DFT results

FeMo3Al2 (P3m1) by PBEsol (remark: not the ground state) => ΔH_mix relative to Fe₂Al (P3̄m1) and Mo₂Al (P3̄m1) 90.12 meV atom⁻¹, isotropic Poisson ratio (VRH) 0.332, longitudinal acoustic velocity (polycrystalline average) 6.212 km/s, polycrystalline transverse sound velocity 3.115 km/s, Debye characteristic temperature from elastic data 428.9 K